DFT results

PBEsol run on HfO2 (Pca21), -3% uniaxial strain along [001] finished: lowest Γ-point phonon frequency excluding acoustic modes (imaginary reported as negative) = 129.1 cm-1, lattice thermal conductivity at 300 K, averaged over x, y and z = 13.33 W/(m K), average lattice thermal conductivity of the isotopically pure crystal at 300 K = 13.38 W/(m K); vs observed: unstrained HfO2 (phase not stated): thermal conductivity 1.7 W/(m K)